According to TM, a neutral H interstitial in La9ScSn2 (space group P4/mmm) (24-atom cell, from the pure elements) (remark: doubtful: it includes the strain energy of another functional's geometry) has a defect formation enthalpy ΔH_f of -0.93 eV.
According to r²SCAN+D3(BJ)-ATM, V_Al× (site 3 of 5) in Al5P4Sb (space group Cm) (50-atom cell, chemical potentials of the pure elements) has a defect formation enthalpy ΔH_f of 3.39 eV.
At the BEEF-vdW level, V_Cu× (site 1 of 2) in MnAuCu6 (space group P-6m2) (24-atom cell, chemical potentials of the pure elements) (remark: not the ground state; doubtful: it includes the strain energy of another functional's geometry) shows a defect formation enthalpy ΔH_f of 0.60 eV.
According to r²SCAN+SOC, La_Ga× in La2Cu3Ga (space group Fmmm) (36-atom cell, chemical potentials of the pure elements) (remark: doubtful: it includes the strain energy of another functional's geometry) has a defect formation enthalpy ΔH_f of 2.02 eV.
At the vdW-DF-cx level, V_Ir× (site 2 of 3) in La2Ir4CuSi3 (space group P-4m2) (30-atom cell, chemical potentials of the pure elements) (remark: doubtful: it includes the strain energy of another functional's geometry) shows a defect formation enthalpy ΔH_f of 2.68 eV.
At the PET-OMAD-S+D3(BJ) (machine-learned potential) level, V_Ga× (next to 4 As) in Ga8P3As3Sb2 (space group Amm2) (32-atom cell, chemical potentials of the pure elements) shows a defect formation enthalpy ΔH_f of 2.71 eV.
According to vdW-DF-cx, In_Ga× (site 1 of 2) in In2GaSe2S (space group P3m1) (36-atom cell, chemical potentials of the pure elements) (remark: doubtful: it includes the strain energy of another functional's geometry) has a defect formation enthalpy ΔH_f of 0.14 eV.
According to optPBE-vdW, V_Sn× in AgCuNiSn (space group P21/m) (32-atom cell, chemical potentials of the pure elements) (remark: doubtful: it includes the strain energy of another functional's geometry) has a defect formation enthalpy ΔH_f of 0.30 eV.
According to SevenNet-0 (machine-learned potential), a neutral Al-on-Pt antisite in Sr3Pt4Al4 (space group I-42m) (33-atom cell, from the pure elements) has a defect formation enthalpy ΔH_f of 1.70 eV.
According to LDA, V_Ga× in BiGaO3 (space group Pnma) (40-atom cell, chemical potentials of the pure elements) (remark: doubtful: it includes the strain energy of another functional's geometry) has a defect formation enthalpy ΔH_f of 6.42 eV.
According to HSE06, V_Pb× (next to 3 S) in Pb5ZnS5Te (space group P1) (24-atom cell, chemical potentials of the pure elements) (remark: doubtful: it includes the strain energy of another functional's geometry) has a defect formation enthalpy ΔH_f of 2.53 eV.
According to r²SCAN+rVV10, V_Cu× (site 1 of 2) in AgCu4F8 (space group C2/m) (26-atom cell, chemical potentials of the pure elements) (remark: doubtful: it includes the strain energy of another functional's geometry) has a defect formation enthalpy ΔH_f of 0.52 eV.
At the r²SCAN+rVV10 level, Ir_Cr× (site 2 of 2) in CrIr2 (space group P-62m) (in the chromium-rich limit, using a cell of 27 atoms) shows a defect formation enthalpy ΔH_f of 0.51 eV.
According to GGA-PBEsol, V_O× in Pb3TeO4I2 (space group C2) (30-atom cell, chemical potentials of the pure elements) has a defect formation enthalpy ΔH_f of 2.93 eV.
At the r²SCAN+SOC level, Vac_V× (next to 2 Rh and 6 V) in V7Rh (space group Im-3m) (in the rhodium-rich limit, using a cell of 32 atoms) shows a defect formation enthalpy ΔH_f of 2.76 eV.
According to TM, Vac_V× in TaNb4VC3 (space group P1) (36-atom cell, chemical potentials of the pure elements) (remark: doubtful: it includes the strain energy of another functional's geometry) has a defect formation enthalpy ΔH_f of 4.87 eV.
According to r²SCAN, Rb_Cs× in CsRb2Ag3As2 (space group R-3m) (32-atom cell, chemical potentials of the pure elements) has a defect formation enthalpy ΔH_f of 0.17 eV.
According to GGA-PBEsol, W_Rh× in Mg3WRh4 (space group I4/mmm) (32-atom cell, chemical potentials of the pure elements) has a defect formation enthalpy ΔH_f of 2.79 eV.
According to OFR2, Y_La× (site 5 of 5) in La12Y3Sc (space group P4/mmm) (32-atom cell, chemical potentials of the pure elements) (remark: doubtful: it includes the strain energy of another functional's geometry) has a defect formation enthalpy ΔH_f of 0.11 eV.
According to GGA-PBEsol, a neutral F interstitial in MnZn2WO6 (space group R3) (40-atom cell, from the pure elements) (remark: not the ground state) has a defect formation enthalpy ΔH_f of -1.48 eV.
At the WC level, V_Si× (next to 8 Mo and 2 P) in Mo10Si5P (space group C2) (32-atom cell, chemical potentials of the pure elements) (remark: doubtful: it includes the strain energy of another functional's geometry) shows a defect formation enthalpy ΔH_f of 1.58 eV.
At the r²SCAN level, neutral W on the Br site (site 1 of 2) in Br5ClCs2W (space group I4mm, #107) (36-site supercell, all Δμ = 0 relative to the elemental phases) shows a defect formation enthalpy ΔH_f of 6.68 eV.
According to GGA-PBEsol, a neutral Ge vacancy (site 3 of 6) in SnGe3 (space group C2/m) (32-atom cell, Sn-rich) (remark: doubtful: it relaxed to a cell whose proportions differ from the given one's by over 8%) has a defect formation enthalpy ΔH_f of 2.06 eV.
At the AM05 level, Li_i× in RbKPb2As2 (space group P3m1) (24-atom cell, chemical potentials of the pure elements) (remark: doubtful: it includes the strain energy of another functional's geometry) shows a defect formation enthalpy ΔH_f of 0.12 eV.
According to optPBE-vdW, a neutral Pd vacancy (8-fold site) in LaPd4Zn (space group Cmmm) (36-atom cell, from the pure elements) (remark: doubtful: it includes the strain energy of another functional's geometry) has a defect formation enthalpy ΔH_f of 1.44 eV.
At the HSE06 level, a neutral Sc interstitial in Sc6C2PSe3 (space group P-1) (36-atom cell, from the pure elements) (remark: doubtful: it includes the strain energy of another functional's geometry) shows a defect formation enthalpy ΔH_f of 4.66 eV.
According to r²SCAN, V_O× (site 1 of 2) in Hf4O (space group R-3) (in the oxygen-rich limit, using a cell of 30 atoms) (remark: doubtful) has a defect formation enthalpy ΔH_f of 5.60 eV.
According to LDA, V_Ga× (next to 1 In and 3 Te) in InGa2TeSe2 (space group P3m1) (48-atom cell, chemical potentials of the pure elements) (remark: doubtful: it includes the strain energy of another functional's geometry) has a defect formation enthalpy ΔH_f of 2.09 eV.
According to r²SCAN+rVV10, Se_S× in Ge4SSe3 (space group Pc) (32-atom cell, chemical potentials of the pure elements) has a defect formation enthalpy ΔH_f of 0.23 eV.
According to PET-OMAD-S (machine-learned potential), V_Pt× (site 1 of 4) in Sr3LaPt8 (space group Cm) (36-atom cell, chemical potentials of the pure elements) has a defect formation enthalpy ΔH_f of 2.06 eV.
According to AM05, V_Pt× (next to 6 Cu and 6 Pt) in Pt3Cu2 (space group P4/m) (in the platinum-rich limit, using a cell of 30 atoms) (remark: doubtful: it includes the strain energy of another functional's geometry) has a defect formation enthalpy ΔH_f of 1.66 eV.
At the r²SCAN+SOC level, Zn_Ge× in Ba4Zn3Ge (space group Pmm2) (32-atom cell, chemical potentials of the pure elements) (remark: doubtful: it includes the strain energy of another functional's geometry) shows a defect formation enthalpy ΔH_f of 0.78 eV.